[r2SCAN+rVV10] Fm-3m silver (100) on top of Fd-3m dititanium carbide (100): work of separation = 2.01 J/m², shortest distance across = 2.44 Å, contact potential = 0.475 eV
[r2SCAN+rVV10] Cmce Bi2TeO6 (110) on top of Pnnm ruthenium diphosphide (010): work of separation = 1.96 J/m², shortest distance across = 1.51 Å, interface dipole = -1.79 eV
[r2SCAN+rVV10] P-4m2 HgCdTe2 (100) [zincblende (110)] on top of R-3m Ba3As2O8 (01-12): work of separation = 0.439 J/m², shortest distance across = 2.22 Å, interface dipole = 0.876 eV
[r2SCAN+rVV10] R-3m arsenic (0001) on top of Fm-3m copper (111): work of separation = 1.39 J/m², shortest distance across = 2.34 Å, contact potential = -0.448 eV
[r2SCAN+rVV10] Pnma strontium zirconate (001) on top of Fm-3m magnesium stannide (110): work of separation = 1.49 J/m², shortest distance across = 1.96 Å, interface dipole = -1.38 eV
[r2SCAN+rVV10] P-6m2 tungsten mononitride (0001) on top of R3m molybdenum disulfide (0001), fit 2 (remark: this method failed a lab check: work of separation): work of separation = 1.69 J/m²
[r2SCAN+rVV10] Pm-3m TbZn (111) on top of Pnma Cr3C (010): work of separation = 4.03 J/m², shortest distance across = 2.44 Å, contact potential = -1.01 eV
[r2SCAN+rVV10] P-6m2 molybdenum monocarbide (10-10) on top of Fm-3m titanium nitride (100), fit 2: work of separation = 2.28 J/m², shortest distance across = 2.15 Å, contact potential = 2.71 eV
[r2SCAN+rVV10] quartz-type silica (0001) with a cobalt (0001) overlayer (remark: this method failed a lab check: a work of adhesion's change between two substrates): work of separation = 0.320 J/m², work of adhesion (at most twice the metal's surface energy) = 0.322 J/m², contact angle = 151 degrees [observed: Co on SiO2: work of adhesion 0.901 J/m² (1803 K, liquid metal, in Ar, sessile drop)]
[r2SCAN+rVV10] Fm-3m magnesium oxide (100) on top of F-43m cadmium sulfide (100): work of separation = 0.650 J/m², shortest distance across = 2.33 Å, interface dipole = -0.666 eV
[r2SCAN+rVV10] I41/a CaZnF4(101) on Pm-3m Ca3PN(110): work of separation = 1.60 J/m², shortest distance across = 2.16 Å, interface dipole = 0.740 eV
[r2SCAN+rVV10] Fdd2 PtF4(010) on Cmc21 Si2N2O(110), fit 2: work of separation = 2.90 J/m², shortest distance across = 1.66 Å, interface dipole = 2.83 eV